Relaxed structures from a DFT study of As on Ga's site near the interface of Al2O3 on As-terminated GaAs(001)

They can include metastable forms and reference structures, such as a clean host or a free molecule. Learned potentials proposed many of the starting structures, and made any amorphous part.

A periodic cell (Al56As57Ga47H4O78, charge +2), relaxed in HSE06:
242
Lattice="11.3358 0 0 0 11.3358 0 -0.0883 -0.3394 31.3893" pbc="T T T"
As 9.615 3.478 0.041
As 3.616 3.525 0.279
As 1.089 6.534 0.275
As 7.545 7.334 0.309
As 0.865 0.403 0.378
H 0.021 5.482 0.531
As 10.33 10.043 0.559
As 4.86 10.175 0.733
As 6.555 0.606 0.923
Ga 8.571 5.302 1.364
Ga 11.165 2.534 1.6
Ga 2.679 5.278 1.67
Ga 5.373 2.697 1.756
Ga 0.028 8.083 1.816
Ga 5.894 8.193 1.851
Ga 2.758 11.028 1.865
Ga 8.58 10.973 2.059
As 7.075 4.006 3.01
As 4.223 6.754 3.017
As 9.816 6.689 3.131
As 1.309 3.858 3.153
As 4.116 1.162 3.292
As 9.942 1.186 3.291
As 1.452 9.508 3.262
As 7.141 9.559 3.426
Ga 5.582 5.324 4.46
Ga 11.256 5.3 4.544
Ga 8.415 2.6 4.56
Ga 2.845 8.027 4.59
Ga 0.008 10.999 4.619
Ga 5.651 11.073 4.636
Ga 2.699 2.547 4.673
Ga 8.567 8.115 4.698
As 7.053 1.157 6.023
As 4.22 3.95 5.994
As 9.835 3.956 6.031
As 1.369 6.694 5.998
As 7.029 6.694 6.039
As 4.2 9.578 6.029
As 1.375 1.065 6.085
As 9.955 9.574 6.057
Ga 5.622 2.546 7.437
Ga 11.256 2.5 7.449
Ga 2.782 5.311 7.409
Ga 0.019 8.145 7.448
Ga 8.499 11.038 7.375
Ga 8.472 5.311 7.541
As 5.64 8.172 7.461
Ga 2.785 11.016 7.54
As 4.233 1.125 8.867
As 9.863 1.074 8.892
As 1.377 3.908 8.868
As 7.038 3.899 8.899
As 4.206 6.755 8.892
As 9.917 6.757 8.864
As 1.38 9.56 8.892
As 7.079 9.607 8.872
Ga 2.794 2.507 10.308
Ga 8.461 2.494 10.328
Ga 5.698 5.346 10.329
Ga 11.297 5.318 10.299
Ga 8.505 8.113 10.317
Ga 11.286 10.974 10.301
Ga 5.61 11.061 10.319
Ga 2.787 8.223 10.36
As 1.382 1.051 11.675
As 7.088 1.068 11.749
As 4.213 3.971 11.687
As 9.837 3.959 11.716
As 1.393 6.712 11.708
As 4.234 9.631 11.717
As 9.851 9.583 11.724
As 7.085 6.754 11.751
Ga 11.246 2.462 13.023
Ga 5.68 2.586 13.1
Ga 11.255 8.099 13.11
Ga 5.686 8.239 13.105
Ga 2.805 5.332 13.186
Ga 2.813 11.036 13.167
Ga 8.483 10.985 13.241
Ga 8.454 5.336 13.269
As 1.356 3.785 14.429
As 9.95 1.1 14.544
As 4.251 1.214 14.478
As 4.296 6.829 14.499
As 1.369 9.506 14.457
As 7.035 9.554 14.635
As 7.032 3.898 14.679
As 9.904 6.75 14.669
Ga 5.659 -0.172 15.909
Ga 11.225 5.053 15.905
Ga 2.832 8.197 15.916
Ga 0.102 10.98 15.92
Ga 2.789 2.513 15.995
Ga 5.495 5.328 16.031
Ga 8.529 2.436 16.09
Ga 8.54 8.238 16.156
As 1.925 6.087 16.979
As 3.693 10.227 17.14
As 9.542 10.193 17.153
As 1.857 0.62 17.384
As 3.687 4.374 17.422
As 7.024 1.055 17.541
As 10.143 3.589 17.488
As 7.062 6.679 17.506
H 5.931 2.15 17.685
H 1.467 6.372 18.387
Al 8.711 5.194 18.593
Al 10.023 9.842 19.427
Al 4.234 10.249 19.502
O 9.742 6.1 19.693
Al 6.385 7.382 19.731
O 10.886 8.329 19.942
O 5.048 8.71 19.995
O 5.312 0.272 20.093
O 8.198 4.315 20.139
O 8.389 10.123 20.118
O 2.222 7.467 20.237
O 2.561 10.292 20.16
Al 7.261 0.112 20.328
O 2.727 1.966 20.265
Al 1.478 0.553 20.434
O 5.479 3.233 20.423
Al 1.177 9.057 20.394
O 0.057 10.643 20.418
O 5.122 6.243 20.453
O 8.253 1.585 20.566
Al 4.442 1.78 20.582
O 0.26 1.945 20.613
O 0.361 4.616 20.623
Al 3.931 7.535 20.704
Al 7.25 3.057 20.812
O 2.846 4.663 20.812
Al 1.553 5.888 20.808
O 7.74 7.734 20.788
Al 1.535 3.249 20.944
Al 9.892 4.747 20.926
Al 9.59 7.411 20.913
Al 4.595 4.681 21.14
Al 9.985 1.648 21.292
Al 7.869 9.218 21.867
O 9.691 3.258 22.063
O 9.604 8.891 22.139
O 7.207 10.901 22.13
O 9.74 6.047 22.17
O 1.057 9.036 22.167
O 1.784 0.602 22.289
O 4.402 1.687 22.35
O 3.766 7.709 22.437
Al 10.931 10.108 22.386
O 10.147 0.39 22.501
O 1.331 6.355 22.519
O 7.012 2.898 22.587
O 1.483 3.427 22.887
O 4.852 4.509 22.855
Al 3.415 0.378 23.031
Al 2.075 7.904 23.017
O 4.146 10.228 22.952
O 6.682 8.507 23.168
Al 4.941 8.796 23.27
Al 5.451 2.607 23.439
Al 8.568 3.051 23.413
Al 1.351 1.783 23.565
Al 1.316 5.04 23.7
Al 7.518 0.216 23.757
Al 9.538 5.922 23.893
O 8.643 1.539 24.229
O 11.205 10.316 24.189
O 6.016 0.927 24.362
O 8.493 4.499 24.363
Al 10.051 0.398 24.521
O 2.742 1.122 24.5
O 8.76 7.379 24.46
O -0.028 1.787 24.604
Al 4.609 5.043 24.588
O 11.102 5.345 24.643
O 2.766 5.585 24.583
O 8.663 10.407 24.563
O 2.066 8.472 24.673
Al 6.745 7.656 24.819
O 4.934 8.232 24.941
O 4.977 3.314 24.952
O 6.288 5.925 25.022
Al 9.125 8.879 25.333
Al 0.785 9.509 25.396
Al 7.501 4.882 25.828
Al 3.491 8.991 25.803
Al 5.608 0.357 25.99
O 4.246 10.588 25.953
Al 2.855 0.529 26.181
O 7.585 8.505 26.265
O 10.735 8.742 26.291
Al -0.008 1.973 26.373
Al 2.737 6.024 26.361
O 1.913 10.331 26.402
O 10.313 0.515 26.511
O 4.147 5.025 26.484
Al 10.829 5.098 26.464
O 9.001 5.593 26.603
Al 4.743 3.379 26.722
O 4.461 1.508 26.834
O 1.706 1.846 26.831
O 6.982 0.044 26.922
O 10.642 3.45 26.98
O 6.562 3.835 26.968
O 1.141 5.603 26.952
O 3.173 7.668 26.966
Al 7.729 8.39 27.987
Al 11.127 8.678 28.098
Al 10.338 0.316 28.274
O 3.787 3.143 28.427
Al 8.843 5.631 28.375
O 7.444 6.727 28.501
Al 6.948 0.126 28.63
Al 1.716 2.341 28.569
O 9.421 8.597 28.623
Al 4.456 1.389 28.728
Al 6.818 3.561 28.731
O 10.557 5.494 28.668
O 1.045 7.608 28.681
O 0.196 10.334 28.675
O 11.209 1.763 28.763
Al 2.961 7.697 28.755
O 8.489 4.007 28.887
Al 1.055 5.725 28.864
O 5.151 -0.246 29.001
O 6.247 1.918 28.99
Al 10.56 3.534 29.042
O 8.808 0.013 29.113
O 2.671 0.888 29.082
O 1.08 3.888 29.146
O 2.91 5.892 29.091
O 7.124 9.525 29.223
O 4.848 7.784 29.298
O 5.673 4.854 29.417
O 2.947 9.418 29.383
Al 1.759 10.739 29.537
Al 3.913 4.483 29.621
Al 6.115 6.566 29.73
Al 4.761 9.539 29.724
Al 8.815 9.729 29.937
H 6.827 0.464 30.862

A periodic cell (Al56As57Ga47H4O78, charge +1, net moment 1 μB), relaxed in HSE06:
242
Lattice="11.3358 0 0 0 11.3358 0 -0.0883 -0.3394 31.3893" pbc="T T T"
As 9.627 3.473 0.026
As 3.62 3.525 0.261
As 1.111 6.516 0.252
As 7.55 7.332 0.302
As 0.865 0.398 0.375
H 0.044 5.467 0.515
As 10.328 10.038 0.551
As 4.858 10.156 0.734
As 6.557 0.579 0.916
Ga 8.584 5.295 1.362
Ga 11.167 2.53 1.603
Ga 5.382 2.683 1.726
Ga 2.701 5.277 1.676
Ga 0.042 8.075 1.781
Ga 5.899 8.178 1.862
Ga 2.757 11.023 1.872
Ga 8.574 10.947 2.074
As 7.083 3.973 2.974
As 4.236 6.745 3.038
As 1.319 3.856 3.145
As 9.846 6.685 3.1
As 1.441 9.493 3.24
As 4.125 1.173 3.271
As 9.942 1.172 3.284
As 7.136 9.539 3.448
Ga 5.632 5.299 4.454
Ga 11.269 5.3 4.542
Ga 8.415 2.584 4.559
Ga 2.85 8.055 4.598
Ga 0.004 10.982 4.621
Ga 5.621 11.065 4.643
Ga 2.709 2.547 4.673
Ga 8.573 8.061 4.691
As 7.05 1.141 6.023
As 9.859 3.93 6.02
As 4.229 3.954 5.991
As 7.102 6.598 5.991
As 1.38 6.694 5.998
As 4.14 9.634 6.018
As 1.367 1.068 6.075
As 9.94 9.558 6.053
Ga 5.622 2.539 7.436
Ga 11.266 2.494 7.442
Ga 2.8 5.322 7.428
Ga 0.016 8.14 7.447
As 5.649 8.173 7.435
Ga 8.487 11.019 7.401
Ga 8.491 5.279 7.511
Ga 2.768 11.026 7.523
As 4.229 1.119 8.869
As 9.867 1.076 8.887
As 1.378 3.908 8.863
As 7.04 3.899 8.897
As 4.195 6.759 8.915
As 9.905 6.751 8.86
As 1.377 9.56 8.893
As 7.079 9.627 8.915
Ga 2.796 2.51 10.305
Ga 8.457 2.491 10.322
Ga 11.296 5.322 10.291
Ga 5.68 5.351 10.318
Ga 8.498 8.131 10.311
Ga 11.282 10.97 10.298
Ga 5.623 11.066 10.324
Ga 2.785 8.208 10.357
As 1.382 1.049 11.677
As 4.219 3.965 11.696
As 9.836 3.958 11.715
As 1.381 6.715 11.719
As 7.085 6.751 11.748
As 4.231 9.63 11.715
As 9.855 9.576 11.735
As 7.082 1.08 11.766
Ga 11.245 2.461 13.02
Ga 5.679 2.589 13.112
Ga 11.252 8.097 13.12
Ga 5.683 8.236 13.096
Ga 2.801 5.329 13.179
Ga 2.815 11.031 13.163
Ga 8.482 10.986 13.236
Ga 8.45 5.336 13.263
As 1.353 3.783 14.436
As 9.948 1.1 14.55
As 4.251 1.21 14.489
As 4.293 6.827 14.502
As 1.37 9.506 14.466
As 7.031 9.552 14.635
As 7.031 3.9 14.693
As 9.9 6.746 14.678
Ga 11.221 5.049 15.91
Ga 2.829 8.193 15.919
Ga 0.1 10.981 15.921
Ga 5.655 11.154 15.915
Ga 2.787 2.51 15.999
Ga 5.49 5.328 16.033
Ga 8.53 2.436 16.097
Ga 8.534 8.236 16.151
As 1.923 6.081 16.989
As 3.687 10.222 17.15
As 9.542 10.188 17.156
As 1.853 0.617 17.397
As 3.687 4.37 17.431
As 10.137 3.59 17.503
As 7.056 6.683 17.513
As 7.027 1.042 17.553
H 5.933 2.133 17.713
H 1.464 6.357 18.401
Al 8.706 5.201 18.597
Al 10.026 9.842 19.425
Al 4.232 10.253 19.504
O 9.74 6.106 19.698
Al 6.386 7.386 19.733
O 10.889 8.331 19.949
O 5.05 8.715 20.005
O 5.306 0.277 20.095
O 8.192 4.326 20.15
O 8.394 10.126 20.122
O 2.223 7.474 20.243
O 2.562 10.296 20.17
Al 7.264 0.12 20.307
O 2.725 1.975 20.27
Al 1.477 0.559 20.426
O 5.478 3.237 20.426
Al 1.178 9.063 20.399
O 0.057 10.647 20.421
O 5.121 6.248 20.458
O 8.255 1.592 20.566
Al 4.441 1.784 20.581
O 0.259 1.951 20.613
O 0.359 4.622 20.628
Al 3.932 7.54 20.708
Al 7.248 3.061 20.815
O 2.844 4.668 20.817
Al 1.551 5.894 20.809
O 7.74 7.74 20.793
Al 1.533 3.254 20.949
Al 9.889 4.753 20.929
Al 9.589 7.416 20.92
Al 4.593 4.685 21.141
Al 9.984 1.654 21.292
Al 7.87 9.23 21.863
O 9.691 3.263 22.066
O 9.603 8.897 22.143
O 7.206 10.912 22.123
O 9.74 6.052 22.175
O 1.056 9.041 22.171
O 1.779 0.609 22.288
O 4.401 1.691 22.35
O 3.765 7.714 22.441
Al 10.931 10.116 22.386
O 10.146 0.397 22.502
O 1.33 6.359 22.521
O 7.011 2.901 22.59
O 1.479 3.432 22.892
O 4.851 4.513 22.856
Al 3.41 0.383 23.027
Al 2.074 7.907 23.018
O 4.143 10.234 22.951
O 6.682 8.517 23.167
Al 4.941 8.803 23.27
Al 5.45 2.608 23.44
Al 8.567 3.056 23.415
Al 1.347 1.788 23.57
Al 1.313 5.046 23.706
Al 7.518 0.222 23.751
Al 9.537 5.926 23.899
O 8.642 1.544 24.229
O 11.205 10.323 24.189
O 6.018 0.931 24.362
O 8.49 4.504 24.363
Al 10.05 0.403 24.527
O 2.742 1.125 24.497
O 8.757 7.385 24.458
O -0.03 1.791 24.61
Al 4.607 5.047 24.589
O 11.1 5.353 24.649
O 2.765 5.59 24.586
O 8.661 10.412 24.56
O 2.064 8.478 24.672
Al 6.745 7.661 24.817
O 4.97 3.315 24.95
O 4.933 8.238 24.939
O 6.287 5.93 25.019
Al 9.123 8.884 25.332
Al 0.784 9.514 25.396
Al 7.498 4.887 25.829
Al 3.489 8.998 25.801
O 4.248 10.592 25.948
Al 5.61 0.361 25.991
Al 2.858 0.535 26.18
O 7.582 8.512 26.261
O 10.733 8.745 26.287
Al -0.011 1.975 26.385
Al 2.739 6.025 26.369
O 1.916 10.337 26.395
O 10.31 0.513 26.506
O 4.152 5.029 26.48
Al 10.827 5.107 26.478
O 8.995 5.601 26.6
Al 4.74 3.38 26.721
O 4.462 1.51 26.832
O 1.71 1.855 26.822
O 6.983 0.05 26.923
O 10.632 3.455 26.975
O 6.559 3.834 26.961
O 1.142 5.606 26.952
O 3.173 7.674 26.961
Al 7.724 8.395 27.984
Al 11.123 8.68 28.099
Al 10.336 0.312 28.272
O 3.78 3.147 28.417
Al 8.838 5.639 28.375
O 7.436 6.731 28.491
Al 6.945 0.129 28.633
Al 1.724 2.347 28.563
O 10.556 5.502 28.65
O 9.416 8.6 28.617
Al 4.454 1.392 28.732
O 11.213 1.762 28.737
Al 6.814 3.567 28.729
O 1.045 7.614 28.675
O 0.197 10.334 28.666
Al 2.963 7.703 28.75
O 8.482 4.016 28.88
Al 1.055 5.731 28.876
O 5.148 -0.243 28.998
O 6.244 1.923 28.986
Al 10.561 3.533 29.043
O 8.806 0.012 29.107
O 2.67 0.888 29.072
O 1.078 3.889 29.134
O 2.915 5.895 29.069
O 7.118 9.529 29.216
O 4.846 7.787 29.291
O 5.67 4.859 29.404
O 2.946 9.422 29.375
Al 1.757 10.741 29.541
Al 3.911 4.487 29.616
Al 6.114 6.57 29.731
Al 4.759 9.542 29.728
Al 8.806 9.728 29.942
H 6.851 0.408 30.854

A periodic cell (Al56As57Ga47H4O78), relaxed in HSE06:
242
Lattice="11.3358 0 0 0 11.3358 0 -0.0883 -0.3394 31.3893" pbc="T T T"
As 9.633 3.464 0.012
As 3.618 3.521 0.242
As 1.13 6.498 0.232
As 7.552 7.328 0.298
As 0.861 0.39 0.371
H 0.066 5.448 0.498
As 10.324 10.028 0.545
As 4.852 10.133 0.735
As 6.555 0.549 0.909
Ga 8.592 5.284 1.362
Ga 11.166 2.523 1.605
Ga 5.388 2.666 1.694
Ga 2.719 5.272 1.681
Ga 0.051 8.063 1.753
Ga 5.899 8.162 1.874
Ga 2.754 11.015 1.879
Ga 8.567 10.92 2.088
As 7.087 3.937 2.939
As 1.325 3.85 3.137
As 4.245 6.73 3.057
As 9.866 6.679 3.074
As 1.428 9.476 3.223
As 4.131 1.178 3.25
As 9.94 1.155 3.278
As 7.13 9.519 3.468
Ga 5.677 5.268 4.447
Ga 11.275 5.296 4.54
Ga 8.412 2.569 4.559
Ga 2.852 8.076 4.605
Ga -0.004 10.962 4.624
Ga 2.715 2.541 4.672
Ga 8.57 8.003 4.692
Ga 5.59 11.054 4.65
As 7.046 1.124 6.023
As 9.878 3.905 6.011
As 4.234 3.951 5.987
As 7.14 6.517 5.958
As 1.386 6.692 5.997
As 4.09 9.671 6.01
As 1.357 1.066 6.066
As 9.921 9.539 6.05
Ga 5.621 2.532 7.436
Ga 11.277 2.489 7.434
Ga 2.817 5.331 7.44
Ga 0.011 8.134 7.445
As 5.667 8.183 7.409
Ga 8.477 11.002 7.43
Ga 8.503 5.252 7.479
Ga 2.754 11.031 7.509
As 4.226 1.111 8.873
As 9.875 1.08 8.883
As 1.381 3.909 8.86
As 7.041 3.898 8.895
As 9.892 6.745 8.855
As 4.197 6.769 8.923
As 1.375 9.557 8.894
As 7.08 9.647 8.963
Ga 2.8 2.513 10.301
Ga 8.455 2.488 10.318
Ga 11.295 5.327 10.283
Ga 5.667 5.359 10.305
Ga 8.496 8.15 10.308
Ga 2.788 8.194 10.349
Ga 11.28 10.968 10.296
Ga 5.639 11.077 10.336
As 1.384 1.049 11.678
As 4.226 3.963 11.704
As 9.837 3.958 11.715
As 1.375 6.719 11.727
As 7.086 6.749 11.745
As 4.229 9.631 11.714
As 9.863 9.572 11.749
As 7.08 1.096 11.787
Ga 11.246 2.461 13.019
Ga 5.681 2.598 13.126
Ga 11.255 8.097 13.129
Ga 5.682 8.234 13.089
Ga 2.799 5.328 13.173
Ga 2.819 11.029 13.161
Ga 8.483 10.988 13.233
Ga 8.449 5.337 13.258
As 1.353 3.782 14.444
As 4.252 1.21 14.501
As 4.291 6.827 14.506
As 1.373 9.508 14.477
As 9.948 1.103 14.557
As 7.029 9.552 14.636
As 7.033 3.905 14.709
As 9.899 6.744 14.686
Ga 11.22 5.048 15.916
Ga 2.829 8.19 15.922
Ga 0.101 10.984 15.925
Ga 5.653 11.149 15.921
Ga 2.787 2.51 16.005
Ga 5.487 5.33 16.037
Ga 8.532 2.438 16.104
Ga 8.532 8.237 16.146
As 1.923 6.078 17.002
As 3.683 10.221 17.16
As 9.543 10.187 17.158
As 1.851 0.617 17.413
As 3.687 4.37 17.441
As 10.134 3.594 17.518
As 7.053 6.69 17.52
As 7.03 1.034 17.565
H 5.935 2.122 17.739
H 1.458 6.346 18.415
Al 8.703 5.21 18.6
Al 10.029 9.844 19.422
Al 4.232 10.258 19.507
O 9.738 6.113 19.704
Al 6.388 7.391 19.736
O 10.891 8.334 19.956
O 5.053 8.723 20.013
O 5.301 0.283 20.099
O 8.399 10.131 20.126
O 8.188 4.337 20.16
O 2.225 7.481 20.249
O 2.564 10.3 20.179
Al 7.268 0.129 20.288
O 2.725 1.985 20.274
Al 1.476 0.567 20.416
O 5.478 3.243 20.43
Al 1.18 9.07 20.402
O 0.057 10.651 20.423
O 5.121 6.254 20.463
O 8.258 1.601 20.567
Al 4.44 1.791 20.581
O 0.258 1.959 20.614
O 0.358 4.628 20.634
Al 3.934 7.547 20.711
Al 7.248 3.067 20.818
O 2.842 4.675 20.823
Al 1.55 5.901 20.809
O 7.74 7.746 20.799
Al 9.887 4.76 20.932
Al 9.589 7.423 20.925
Al 1.532 3.261 20.954
Al 4.592 4.692 21.143
Al 9.984 1.661 21.292
Al 7.872 9.242 21.86
O 9.692 3.269 22.069
O 9.604 8.905 22.148
O 7.207 10.922 22.118
O 9.74 6.057 22.18
O 1.055 9.046 22.175
O 1.775 0.618 22.286
O 4.399 1.697 22.35
O 3.765 7.72 22.444
Al 10.931 10.124 22.386
O 10.145 0.405 22.502
O 1.329 6.363 22.523
O 7.011 2.905 22.593
O 1.476 3.438 22.897
O 4.851 4.521 22.857
O 4.141 10.241 22.949
Al 3.406 0.388 23.023
Al 2.073 7.911 23.019
O 6.681 8.528 23.168
Al 4.94 8.812 23.27
Al 5.45 2.608 23.442
Al 8.568 3.061 23.418
Al 1.344 1.792 23.574
Al 7.519 0.227 23.747
Al 1.31 5.053 23.713
Al 9.536 5.931 23.905
O 8.642 1.549 24.231
O 11.206 10.33 24.189
O 6.02 0.935 24.362
O 8.487 4.509 24.365
Al 10.05 0.409 24.535
O 2.742 1.128 24.495
O 8.754 7.391 24.457
O -0.03 1.795 24.617
Al 4.604 5.05 24.591
O 2.763 5.594 24.591
O 8.66 10.417 24.558
O 11.097 5.36 24.653
O 2.061 8.483 24.671
Al 6.742 7.667 24.816
O 4.963 3.317 24.948
O 4.932 8.244 24.938
O 6.286 5.936 25.018
Al 9.12 8.889 25.333
Al 0.782 9.519 25.396
Al 7.497 4.893 25.833
Al 3.485 9.004 25.801
O 4.251 10.596 25.943
Al 5.612 0.364 25.992
Al 2.861 0.541 26.18
O 7.578 8.519 26.258
O 10.731 8.749 26.284
Al -0.013 1.976 26.398
Al 2.74 6.026 26.38
O 1.92 10.341 26.389
O 10.307 0.51 26.502
O 4.157 5.033 26.477
Al 10.825 5.114 26.49
O 8.991 5.61 26.6
Al 4.739 3.381 26.722
O 4.463 1.511 26.83
O 1.715 1.862 26.815
O 6.984 0.054 26.924
O 10.622 3.459 26.968
O 6.558 3.833 26.957
O 1.142 5.608 26.952
O 3.172 7.68 26.956
Al 7.72 8.397 27.982
Al 11.119 8.681 28.101
Al 10.334 0.308 28.27
O 3.776 3.149 28.407
Al 8.834 5.646 28.377
O 7.428 6.734 28.482
Al 6.943 0.129 28.637
Al 1.733 2.351 28.558
O 10.555 5.507 28.638
O 9.411 8.6 28.612
Al 4.453 1.394 28.737
O 11.217 1.761 28.712
Al 6.811 3.57 28.729
O 1.045 7.617 28.671
Al 2.964 7.707 28.747
O 0.198 10.335 28.657
O 8.476 4.023 28.875
Al 1.055 5.735 28.887
O 5.145 -0.242 28.996
O 6.241 1.926 28.982
Al 10.562 3.532 29.047
O 2.919 5.896 29.045
O 8.805 0.008 29.102
O 2.67 0.886 29.062
O 1.077 3.89 29.123
O 7.113 9.53 29.208
O 4.843 7.789 29.284
O 5.667 4.862 29.394
O 2.944 9.425 29.367
Al 1.754 10.743 29.547
Al 3.908 4.489 29.613
Al 6.111 6.573 29.733
Al 4.756 9.543 29.733
Al 8.797 9.726 29.948
H 6.868 0.354 30.845
